First-principles data

a vacuum-separated HfO₂ (011) slab containing 8 cation layers and constructed from the monoclinic structure (space group P21/c) (with 2 H2O taken up on each face per 37 Å² cell) was studied in LDA on r²SCAN+rVV10 geometries (remark: not checked against measurements; sensitive to the arrangement of H), where its vacuum-level difference ΔE_vac between the two sides (absolute value) equals 0.01 eV.

Within PBEsol on r²SCAN+rVV10 geometries, a vacuum-separated Hf₀.₅Zr₀.₅O₂ (001) slab containing 6 cation layers and constructed from the monoclinic structure (space group P21/c) (Hf and Zr in alternate planes, with 4 H2O taken up on each face per 27 Å² cell) (remark: not checked against measurements; some molecules are loosely bound and turn easily; sensitive to the arrangement of H) is found to have a vacuum-level difference ΔE_vac between the two sides (absolute value) of 1.45 eV.

a vacuum-separated ZrO₂ (110) slab containing 6 cation planes and constructed from the tetragonal structure (space group P42/nmc) (indexed on a 3.6 × 3.6 × 5.2 Å cell, with 2 H2O taken up on each face per 26 Å² cell) was studied in r²SCAN+rVV10 (remark: not checked against measurements; sensitive to the arrangement of H), where its vacuum-level difference ΔE_vac between the two sides (absolute value) equals 0.01 eV and its change in ionization potential relative to the bare film (from the bulk VBM, averaged over both surfaces) equals -2.00 eV.